MACE-MPA-0 (machine-learned potential) run on MnGa4 (space group Im-3m), +1.2% biaxial strain in the (001) plane finished: atomic volume = 18 Å³/atom